gas-phase reaction Sb(NEt2)3 → Sb(NEt2)2 + NEt2 / PBE0-D3(BJ) / initial-state Sb-N bond length for the ligand that is lost: 2.041 Å / summed Wiberg-Mayer bond order to the departing ligand: 0.80 / relaxed force constant of the dissociating bond: 249 N/m / net Bader charge on the leaving group in the reactant: -0.53 e / vertical bond dissociation energy, electronic energy only: 264 kJ/mol